Crystal & Case & Method & Remark & Thermodynamic threshold (T = 0 K) [eV] \\
\hline
gas-phase ion-pair formation e⁻ + BMe(OEt) → B(OEt)⁺ + CH3⁻ + e⁻ & - & B2GP-PLYP-D3(BJ)//ωB97X-D3(BJ) & not checked against measurements & 11.04 \\
the gas-phase dissociative electron attachment e⁻ + GaF3(py) → GaF2(py)⁻ (as loosely held pieces) + F & py: pyridine & r2SCAN-D4//ωB97X-D3(BJ) & not checked against measurements & 3.49 \\
gas-phase ion-pair formation e⁻ + SiCl3(NEtMe) → SiCl3⁻ + NEtMe⁺ (rearranged) + e⁻ & - & B2GP-PLYP-D3(BJ)//ωB97X-D3(BJ) & not checked against measurements & 6.48 \\
gas-phase ion-pair formation e⁻ + SiCl(NMe2)3 → Si(NMe2)3⁺ + Cl⁻ + e⁻ & - & r2SCAN-D4//ωB97X-D3(BJ) & not checked against measurements & 6.39 \\
gas-phase dissociative electron attachment e⁻ + EtPO3H2 → CH3CH2PO2OH + H⁻ & parent molecule: ethylphosphonic acid & CCSD(T)//ωB97X-D3(BJ) & not checked against measurements & 4.19 \\
SiF⁺ + SH + 2e⁻ channel in electron ionization of gas-phase SiF(SH) & - & PBE0-D3(BJ)//ωB97X-D3(BJ) & not checked against measurements & 11.25 \\
gas-phase dissociative ionization e⁻ + CF2=CH → CF2⁺ + CH + 2 e⁻ & parent molecule: 2,2-difluorovinyl radical & B2GP-PLYP-D3(BJ)//ωB97X-D3(BJ) & not checked against measurements & 16.18 \\
gas-phase ion-pair formation e⁻ + MoO(acac)2 → MoO(acac)⁺ + acac⁻ + e⁻ & acac: acetylacetonato & ωB97M-V//ωB97X-D3(BJ) & not checked against measurements & 8.20 \\
dissociative (e,2e) reaction of gas-phase NCl yielding N⁺ and atomic Cl & - & PBE0-D3(BJ)//ωB97X-D3(BJ) & not checked against measurements & 17.70 \\
gas-phase dissociative ionization e⁻ + NiF(dmamp) → NiF⁺ + dmamp + 2 e⁻ & dmamp: 1-dimethylamino-2-methyl-2-propoxo & B2GP-PLYP-D3(BJ)//ωB97X-D3(BJ) & not checked against measurements & 14.01 \\
gas-phase dissociative ionization e⁻ + SiH3(SMe) → SiH3⁺ + SMe + 2 e⁻ & - & r2SCAN-D4//ωB97X-D3(BJ) & not checked against measurements & 11.72 \\
reaction SnCl2Br2(g) + e⁻ → SnCl2Br⁻(g) + Br(g) & - & B2GP-PLYP-D3(BJ)//ωB97X-D3(BJ) & not checked against measurements & -1.12 \\
gas-phase dissociative ionization e⁻ + NbMe4 → NbMe3 + CH3⁺ + 2 e⁻ & - & CCSD(T)//ωB97X-D3(BJ) & not checked against measurements & 12.69 \\
the gas-phase dissociative ionization e⁻ + GeMe3(CF3) → GeMe2(CF3)⁺ + CH3 + 2 e⁻ & - & B2GP-PLYP-D3(BJ)//ωB97X-D3(BJ) & not checked against measurements & 10.68 \\
gas-phase dissociative electron attachment e⁻ + BMeEt → BEt + CH3⁻ & - & PBE0-D3(BJ)//ωB97X-D3(BJ) & not checked against measurements & 3.58 \\
gas-phase dissociative ionization e⁻ + nBuNH2 → NH2CH2CH2⁺ (rearranged) + C2H5 + 2 e⁻ & parent molecule: butylamine & CCSD(T)//ωB97X-D3(BJ) & - & 9.00 \\